DFT results

r2SCAN gives La7Pt4Au in Cm a DOS at the Fermi level (SOC included) of 0.81 per eV per atom.
r2SCAN gives Mg2AlSi2 in P-1 a minimum Si–Si interatomic distance of 2.40 Å, a shortest Al–Si distance of 2.52 Å and a shortest Mg–Si distance of 2.72 Å.
r2SCAN gives Ca6Mg7 in R-3m a ρλ along the worst axis of 15.4 ×10⁻¹⁶ Ω m².
r2SCAN predicts that Ag3SiS4 in I-42m, No. 121 has an average Ag Bader charge of 0.49 e, an average Si Bader charge of 2.68 e and an average S Bader charge of -1.04 e.
r2SCAN gives MnFe2 in I4/mmm, No. 139 a volume per atom of 12.2 A^3/atom.
r2SCAN predicts that Rh2Pt6Sn in P42/mnm, No. 136 has a 5p orbital population per Sn atom (occupied states) of 2.6 and a barycentre of the filled part of the Sn 5p band referenced to the Fermi energy of -5.08 eV.
r2SCAN gives Sc6OsTe2 in P-62m, No. 189 a DOS at the Fermi level of 0.85 per eV per atom.
r2SCAN predicts that LaCoNiP2 in I-4m2, No. 119 has a ρλ along the worst axis of 16.3 ×10⁻¹⁶ Ω m² and a degree of transport spin polarisation of 23 %.
r2SCAN predicts that La2GeSi2 in Cmcm has a magnetic moment of 0.08 Bohr magnetons per atom.
r2SCAN predicts that CaY3Pd12 in P4/mmm, No. 123 has a R at λ = 450 nm of 56 %, a R at λ = 550 nm of 48 %, a R at λ = 633 nm of 41 % and a R at λ = 650 nm of 41 %.
r2SCAN gives ZrAgGaAl in Pmmm, No. 47 an avg. Im ε_inter for λ from 800 to 2500 nm of 20.
r2SCAN predicts that Ba2UO2(PO4)2 in C2/m, No. 12 has an E above hull of 6 meV/atom, a cohesive energy (E_coh) of 6.08 eV atom⁻¹, a mass density of 5.19 g/cm3 and a formation energy per atom including spin-orbit coupling of -3.111 eV atom⁻¹.
r2SCAN gives ZrRhSn in P-62c, No. 190 a DOS at the Fermi level of 0.40 per eV per atom.
r2SCAN predicts that TbCuIn in P-62m, No. 189 has a formation enthalpy of -0.51 eV atom⁻¹.
r²SCAN+rVV10 predicts that K2SiAs2 in Ibam, No. 72 has an occupied As 4p band center relative to the valence band maximum of -2.15 eV.
r2SCAN predicts that K2TeSe4 in C2/m has a r²SCAN energy gap without spin-orbit interaction of 0.99 eV.
r2SCAN predicts that SrIrIn3 in Imma, No. 74 has a Re ε_r at 633 nm wavelength of 4.0 and a dielectric loss factor ε″ at 633 nm wavelength of 21.
r2SCAN gives SrCdP4O12 in P21/c, No. 14 a 4d orbital population per Cd atom (occupied states) of 10, an occupied Cd 4d band center relative to the valence band maximum of -5.36 eV, a 3p orbital population per P atom (occupied states) of 1.1, an occupied P 3p band center relative to the valence band maximum of -5.52 eV, a 2p orbital population per O atom (occupied states) of 5.1 and an occupied O 2p band center relative to the valence band maximum of -2.67 eV.
r²SCAN+rVV10 predicts that Ba4PbCl10 in R-3m, No. 166 has a DOS effective mass m_d* of the conduction band of 6.9 m_e, an effective conduction band density of states (300 K) of 4.6e+20 cm^-3, a CB1–CB2 separation of 0.08 eV, a m_h* of 5.4 m_e, a density of states effective mass of holes of 8.9 m_e and an effective density of states in the valence band at 300 K of 6.6e+20 cm^-3.
r²SCAN+rVV10 shifted to the HSE06 gap predicts that CsTlCdBr4 in P21/m, No. 11 has a refractive index along the b axis at 589 nm of 1.94, an index of refraction at 589 nm approximately perpendicular to the bc-plane of 1.96 and a n (λ = 589 nm, E at 4° to c) of 2.01.
r2SCAN gives SrAg9Zn3 in C2/m, No. 12 a 4d-projected local density of states at the Fermi level per eV per strontium atom of 0.61, a 4d-projected local density of states at the Fermi level per eV per silver atom of 0.039 and a 3d-projected local density of states at the Fermi level per eV per zinc atom of 0.006.
r²SCAN+U predicts that ZnNiAlO4 in C2/c, No. 15 has an average electron effective mass of 1.10 m_e.
r2SCAN predicts that BiPtInO6 in P42nm, No. 102 has a CIELAB lightness of 59, a CIELAB a* of 2, a CIE b* of -2 and a C* value in CIELAB color space of 3.
r2SCAN gives K3ScPu2O9 in P-3m1, No. 164 an unsigned on-site spin magnetic moment (Pu, w/ SOC) of 1.83 μB.
r²SCAN+rVV10 shifted to the HSE06 gap predicts that Cs4Sn3Br10 in I4/mmm, No. 139 has a static refractive index n(0) of 2.31, an electronic contribution to the dielectric constant of 5.33, a real part of the complex refractive index at 589 nm of 2.49, a long-wavelength birefringence of 0.234, a Δn(589 nm) of 0.118 and an absorption threshold for vertical transitions at α = 1 μm⁻¹ of 1.13 eV.
r2SCAN predicts that Ca4PdAgAu2 in R-3m, No. 166 has a DOS at the Fermi level of 0.69 per eV per atom.
r2SCAN predicts that 193Ir Mössbauer spectroscopy of CaIrZn in C2/m, No. 12 has an isomer shift at Ir nuclei with respect to a metallic Ir absorber of 1.73 mm/s.
r2SCAN predicts that Pt5Ag3 in Amm2 has a stiffness coefficient c11 of 328 GPa, a stiffness coefficient c12 of 163 GPa, a stiffness coefficient c13 of 129 GPa, a stiffness coefficient c22 of 245 GPa, a stiffness coefficient c23 of 176 GPa and a stiffness coefficient c33 of 250 GPa.
r²SCAN+rVV10 predicts that MgPo2 in Pa-3, No. 205 has an average Mg Bader charge of 1.59 e and an average Po Bader charge of -0.79 e.
r2SCAN predicts that LiHg3 in P63/mmc has a calculated E_gap with SO coupling of 0.00 eV. When it is measured, the band gap is 0 eV (DO_19, a metal, no gap).
r2SCAN predicts that LaCdTl in P63/mmc, No. 194 has an EFG V_zz (Tl) of 10.4 ×10²¹ V/m² and an EFG asymmetry parameter η at the Tl site of 0.00.
r²SCAN+rVV10 predicts that C16H11Cl2NO4 in P-1, No. 2 has an E above hull of 311 meV/atom, a cohesive energy (E_coh) of 5.15 eV atom⁻¹ and a mass density of 1.64 g/cm3.